First-principles data

MACE-MPA-0 (machine-learned potential) gives the (100) surface of LaPdCuSn2 (P4/nmm) (9.0 Å film) a surface energy of 0.85 J/m2.

HSE06 predicts that the (101) surface of W4Pt5Cu (P4/mmm) (10.8 Å film) (remark: doubtful: it includes the strain energy of another functional's geometry) has a surface energy of 2.72 J/m2.

HISS gives the (100) HfZrAs₂S₂ surface (#44) (d_slab = 5.3 Å) (remark: doubtful: it includes the strain energy of another functional's geometry) a surface energy of 1.31 J/m2.

r²SCAN+D4 gives the (001) Ruddlesden-Popper Rb₃Cd₂Cl₇ surface (d_slab = 13.1 Å) a surface energy of 0.14 J/m2.

r²SCAN+D3(BJ)-ATM gives the (100) surface of ScAsS (P4/nmm) (10.9 Å film) a surface energy of 0.89 J/m2.

PET-OMat-S (machine-learned potential) gives the (10-10) Ag₅Se surface (#189) (d_slab = 4.4 Å) a surface energy of 0.81 J/m2.

BEEF-vdW gives the (10-10) Hf₂Zr₃N₄ surface (#164) (d_slab = 5.6 Å) (remark: doubtful: it includes the strain energy of another functional's geometry) a surface energy of 2.46 J/m2.

SevenNet-l3i5 (machine-learned potential) predicts that the (10-11) beta-U₂N₃ surface (d_slab = 8.3 Å) has a surface energy of 1.48 J/m2.

BLYP gives the (100) Ir₂Sn₃ surface (#15) (d_slab = 9.9 Å) (remark: doubtful: it includes the strain energy of another functional's geometry) a surface energy of 0.75 J/m2.

HSE06 gives the (0001) Hf₆In₂N surface (#164) (d_slab = 10.2 Å) (remark: doubtful: it includes the strain energy of another functional's geometry) a surface energy of 1.84 J/m2.

PET-OMat-S (machine-learned potential) predicts that the (001) surface of FeCo2 (C2/m) (15.8 Å film) has a surface energy of 2.68 J/m2.

HSE03 gives the (10-10) YCuPb surface (#186) (d_slab = 11.8 Å) (remark: doubtful: it includes the strain energy of another functional's geometry) a surface energy of 1.34 J/m2.

r2SCAN gives the (100) surface of KNaEuNbO5 (P4/nmm) (5.6 Å film) (remark: doubtful: it includes the strain energy of another functional's geometry) a surface energy of 0.85 J/m2.

PET-OMAD-S (machine-learned potential) predicts that the (010) surface of Ca3Zn2Ge4 (C2/m) (4.2 Å film) has a surface energy of 0.88 J/m2.

HSE06 predicts that the (11-20) LiBaInCl₆ surface (#149) (d_slab = 9.9 Å) has a surface energy of 0.23 J/m2.

SOGGA gives the (11-20) Sn₂Si₇C surface (#160) (d_slab = 5.8 Å) (remark: doubtful: it includes the strain energy of another functional's geometry) a surface energy of 1.15 J/m2.

LDA predicts that the (010) SrAuBiSe₃ surface (#11) (d_slab = 12.2 Å) (remark: doubtful: it includes the strain energy of another functional's geometry) has a surface energy of 0.61 J/m2.

MACE-MPA-0 (machine-learned potential) gives the (110) surface of PdNiIn2 (Fm-3m) (6.8 Å film) a surface energy of 0.70 J/m2.

LDA gives the (11-20) CaHgI₂ surface (#166) (d_slab = 15.4 Å) (remark: doubtful: it includes the strain energy of another functional's geometry) a surface energy of 0.19 J/m2.

LDA gives the (001) Rb₃AuSn₄ surface (#59) (d_slab = 13.1 Å) (remark: doubtful: it includes the strain energy of another functional's geometry) a surface energy of 0.49 J/m2.

r2SCAN predicts that the (110) Fr₂Te₃ surface (#36) (d_slab = 6.9 Å) has a surface energy of 0.14 J/m2.

PBEsol predicts that the (010) Hf₃Rh₂CuGaAl₂ surface (#38) (d_slab = 18.5 Å) has a surface energy of 2.36 J/m2.

HSE06 gives the (100) Sr₂Pt₄Si₃ surface (#119) (d_slab = 4.1 Å) (remark: doubtful: it includes the strain energy of another functional's geometry) a surface energy of 1.07 J/m2.

rMS-RPBEl predicts that the (001) Pt₂Cu surface (#63) (d_slab = 9.7 Å) (remark: doubtful: it includes the strain energy of another functional's geometry) has a surface energy of 2.04 J/m2.